Q: What does PET-OMAD-S (machine-learned potential) give for CsRbPb2I6 (P4/mmm)?
A: The formation energy is -1.1 eV/atom.